Computed values

- tetragonal AlInP2 [I-42d], calcium-for-aluminum substitution: r²SCAN, against HSE06's band edges Ca acceptor level above the valence band maximum 0.54 eV, trap depth of the deepest defect level, relative to the nearest band edge 0.54 eV